DFT (r2SCAN) run on scandium aluminate (P21/m) (remark: without LO-TO splitting) finished: highest phonon wavenumber at q = 0 (without LO–TO splitting) = 812 cm^-1